{"compound": "ordered Al0.75In0.25N", "space_group": "No. 221", "system": "9 GPa", "method": "GGA-PBE", "ε∞ (isotropic average)": 5.777}
{"compound": "SnPt2ZrS8", "space_group": "No. 3", "method": "rev-vdW-DF2", "density [g cm⁻³]": 5.618, "mean nearest-neighbor separation [Å]": 2.427, "a [Å]": 6.037, "cell parameter along the b axis [Å]": 7.116, "unit-cell edge length c [Å]": 6.162, "β (conventional cell) [°]": 107.0}
{"compound": "Mn2PCl", "space_group": "No. 156", "method": "rev-vdW-DF2", "magnetic moment per atom [μB/atom]": 0.06}
{"compound": "TiHfSrPbO6", "space_group": "No. 216", "method": "LDA", "calculated bandgap energy [eV]": 2.62}